DFT results

crystal, space group, system, method, remark, result
InSeH, Pm, -, rev-vdW-DF2, -, effective mass of electrons 0.23 mₑ
ordered PbSe0.5S0.5, R-3m, superlattice period 1 + 1, SevenNet-0 (machine-learned potential), -, bulk modulus B 46 GPa
Ag2AlGaO4, P-3m1, 3 + 3 superlattice, HSE06, -, ρ 6.776 g/cm^3; average distance from each atom to its closest neighbor 1.995 Å; length of lattice vector a 2.942 Å; c 36.92 Å; average distance between Ga and its 6 nearest neighbours 1.980 Å; average distance between Al and its 6 nearest neighbours 1.941 Å
NbSeTe, -, atomically thin sheet, r²SCAN+rVV10, doubtful, workfunction 5.20 eV
wurtzite-derived Mg2SbN3, Cmc2_1, -, PBE0, -, calculated band gap 3.44 eV
AlRbAs, C2/m, -, HSE06, -, atomic volume 28.0 Å³ per atom
TiMg2GeO6, Amm2, superlattice period 2 + 2, PBEsol, -, directionally averaged hole effective mass (harmonic mean) 0.933 mₑ
Cd3MgSe2S2, R3m, 2 + 2 superlattice, r2SCAN, -, E_f -0.96 eV atom⁻¹
PbSnPt6, Fm-3m, superlattice period 1 + 1, PET-OMat-S (machine-learned potential), -, polycrystalline shear modulus in the Voigt-Reuss-Hill approximation 45.22 GPa; E_Hill 125.2 GPa; Hill-averaged Poisson ratio 0.384; longitudinal acoustic velocity (polycrystalline average) 3.640 km s⁻¹; polycrystalline shear wave velocity 1.580 km s⁻¹; elastic Debye temperature θD 206.1 K
Mn8Co2PtFe, Pm, -, HSE06, -, net magnetization 2.72 μ_B/atom
PdLuLiSi, F-43m, -, PBEsol, -, bulk modulus B 111 GPa
NiCoPdMoGe2, P4mm, superlattice period 2 + 2, AM05, "doubtful: the average over energy may be far from the value at the Fermi level itself, and can even change the other way", DOS near EF (about ±0.4 eV) 0.910 states/eV per atom